## SrGaP [#129], at the lattice parameters of SrSnP
r²SCAN results
electronic density of states near the Fermi level (within about 0.2 eV): 0.166 states/eV per atom

## HfZrCoNi [#38]
r²SCAN results
electronic density of states near the Fermi level (within about 0.2 eV): 0.790 states/eV per atom
mean Fermi velocity ⟨v_F⟩: 2.961 10⁵ m/s